Computed values

We ran DFT-LDA on the (010) facet of SrCF (C2/m) (d_slab = 8.1 Å) and found that its specific surface energy is 0.89 J/m^2.
We ran r2SCAN+D3(BJ) on silicon on the gallium site in In₃GaTeSe₃ (R3m) (1 out of 4) (remark: doubtful: the moment doesn't fit the electron count, so bands are partly filled on this k-mesh) and found that its total spin moment ms of the cell is 0.778 μ_B and its maximum atom-resolved spin moment is 0.100 μ_B.
When copper on the tungsten site in scheelite strontium tungsten oxide (I4₁/a) (1 out of 8) is calculated with GGA-PBEsol, the energy of substitution is 12.85 eV.
We ran r²SCAN on a neutral indium vacancy defect (site 3 of 7) in ordered In₀.₈₇₅Al₀.₁₂₅N (P3m1) (48-atom simulation cell) and found that its total spin moment ms of the cell is 3 μ_B and its maximum atom-resolved spin moment is 0.586 μ_B.
When the (100) facet of Zr₄Ag₃ (I4/mmm) (d_slab = 8.4 Å) is calculated with GGA-PBEsol, the specific surface energy is 1.84 J/m^2.
When the (100) facet of TaCo₄Ga₃ (I4/mmm) (d_slab = 4.1 Å) is calculated with PBEsol+SOC, the total magnetic moment per atom is 0.01 Bohr magnetons per atom.
When the (001) surface of YCu3P2 (C2/m) (12.7 Å film) is calculated with HSEsol, the D(E) averaged from about 0.2 eV below to about 0.2 eV above EF is 0.139 states/eV per atom.
We ran r²SCAN on a neutral aluminum-on-nickel antisite in CaNi₃Al₂ (P6/mmm) (36-atom supercell, referenced to the pure elements) and found that its formation enthalpy is 0.58 eV.
When RuRh₂Pd (P4/mmm) is calculated with r2SCAN+SOC, the ΔHf is 0.03 eV per atom.
When a neutral O interstitial in Zn3S2Se (I-4m2) (30-atom cell, from the pure elements) is calculated with DFT-LDA (remark: doubtful: it includes the strain energy of another functional's geometry), the formation enthalpy is -0.43 eV.
When a neutral arsenic-on-aluminum antisite (site 2 of 2) in AlBAs₂ (R3m) (72-atom supercell, referenced to the pure elements) is calculated with r²SCAN, the formation enthalpy is 2.33 eV.
We ran r²SCAN on the (001) surface of Ti2NbPd8 (C2/m) (6.0 Å film) and found that its vacuum work function is 4.08 eV.
When lead on the aluminum site (next to 6 Al and 6 Nb) in Nb₃Al₅ (P4/mmm) (1 out of 20) is calculated with GGA-PBEsol, the energy of substitution is 1.99 eV.
We ran r²SCAN on the (110) surface of SrMg3La2 (P4/mmm) (5.6 Å film) and found that its average nearest-neighbour interatomic distance is 3.266 Å, its separation of the film's two opposite outermost atomic planes is 4.037 Å and its min. internuclear distance is 3.174 Å.
We ran HSEsol+SOC on phosphorus on the silicon site (site 7 of 10) in Sn₂Si₅ (P1) (1 out of 20) and found that its D(E) averaged from about 0.4 eV below to about 0.4 eV above EF is 0.161 states/eV per atom.
We ran r²SCAN on copper on the magnesium site in Mg₃RhPd₂Ga₃ (P-62m) (1 out of 9) and found that its D(E) averaged from about 0.4 eV below to about 0.4 eV above EF is 0.393 states/eV per atom.